Computed values

Ga2Te3 (space group Imm2); HSE; calculated Eg^dir 1.154 eV
TiAg2In (space group P4mm); PET-OMAD-S (machine-learned potential) (remark: without LO-TO splitting); highest phonon wavenumber at q = 0 (without LO–TO splitting) 222 cm^-1
H4LuY (space group P4/mmm, tetragonal), superlattice with 1/1 periodicity; GGA-PBEsol; volume 11 Å³ per atom
ZrRhAs (space group F-43m); SCAN; electron effective mass 0.89 m0
ScAu2Zn (space group P4/mmm); LDA+SOC; density of states within about 0.2 eV of the Fermi energy 0.426 states/eV per atom
TaGeSi (space group Fdd2); HSE; calculated bandgap 0.0 eV; vs experiment: TaGeSi (phase not stated): band gap 0 eV (metallic, no gap)
GaLi3O8P2 (space group C2/m, monoclinic); r2SCANh; calculated Eg^dir 6.307 eV
Mg4ZnSe5 (space group R3m); PET-MAD-S 1.6 (machine-learned potential); C44 15.72 GPa; ν (Hill average) 0.328; longitudinal wave speed cL in a polycrystal 4.532 km/s; aggregate shear-wave velocity VS 2.295 km/s; Debye temperature from elastic constants 259.8 K
Ga2InZn (space group P4/mmm, tetragonal); HSE (remark: doubtful: it relaxed to a cell whose proportions differ from the given one's by over 8%); formation energy 0.1 eV atom⁻¹
diamond (C), [110]–[001] shear strain: +3%; r²SCAN; calculated bandgap 4.2 eV; vs experiment: unstrained C (diamond, Fd-3m): band gap 5.5 eV (300 K)
Ni2PtSi4 (space group R-3m, rhombohedral); GGA-PBEsol; C33 391.3 GPa; C44 85.88 GPa; ν (Hill average) 0.331; longitudinal wave speed cL in a polycrystal 6.049 km/s; aggregate shear-wave velocity VS 3.039 km/s; Debye temperature from elastic constants 426.2 K
Mg2ScCu (space group F-43m), on the lattice of Mg2ScPd; HSE; density of states within about 0.2 eV of the Fermi energy 0.511 states/eV per atom; mean Fermi velocity ⟨vF⟩ 5.023 10⁵ m/s